Computed values

Crystal, Symmetry, Method, Result
BaScSiP₃, Cmcm, r2SCAN+rVV10, calculated band gap 0.00 eV
CaBeAl₂B, I4mm, r²SCAN, cell volume per atom 14.7 Å³/atom
HeCa₂Si, Fm3̄m, HSE06, magnetization M 0.00 μB/atom
CrSI, P4₂/mmc, r2SCAN+rVV10, formation enthalpy -0.83 eV per atom
Hg₃Zn₂(PO₄)₂, P2₁/c, r2SCAN+rVV10 with independent particles and HSE06's gap, ion-clamped dielectric constant within the independent-particle approximation (IPA) 4.31; constringence 10.4; spread in the absorption edge across light polarizations 0.78 eV; linear absorption coefficient at a wavelength of 589 nm 0.00 per μm
CsLaNb₂O₇, P4/mmm, HSE06, calculated band gap 3.11 eV
Ca₂Pd, Pnma, r²SCAN, cell volume per atom 30.7 Å³/atom
Zn4TeCl6, P63mc, r2SCAN+rVV10, formation enthalpy -1.22 eV per atom
Cs₃TlCl₄, R3m, "r2SCAN, averaged at 300 K", average effective mass of holes 0.924 m_e
LiBeB2N3, Cm, PBE, magnetization M 0.00 μB/atom
SrZn₂P₂, P3̄m1, DD-r2SCANH with spin-orbit coupling, minimum direct energy gap less the fundamental gap with the dielectric-dependent hybrid DD-r²SCANH 0.25 eV
RaAu₂, P6/mmm, r²SCAN, density ρ 11.42 g/cm³; ΔE vs. competing phases -82 meV atom⁻¹; cohesive energy per atom 3.52 eV per atom; DOS at EF 0.27 per eV per atom
RbRh2P2, I4/mmm, r²SCAN, intrinsic (phonon-limited) resistivity along the easy transport direction at room temperature 13.86 uOhm cm; electrical resistivity anisotropy ratio (max/min) 20.67; phonon-limited resistivity at 77 K from the Ziman formula (r2SCAN) 2.43 uOhm cm; temperature coefficient of the phonon-limited resistivity at room temperature in r2SCAN 0.39 % per K; r2SCAN Drude scattering time τ at room temperature 20.4 fs; ħω_p (r²SCAN) 3.44 eV
CsNbMoO₆, Ima2, r²SCAN, cell volume per atom 15.8 Å³/atom
SrPbS2, R-3m, DD-r2SCANH with spin-orbit coupling, minimum direct energy gap less the fundamental gap with the dielectric-dependent hybrid DD-r²SCANH 0.00 eV
γ-germanium nitride, Fd3̄m, "r2SCAN, averaged at 300 K", average effective mass of holes 1.13 m_e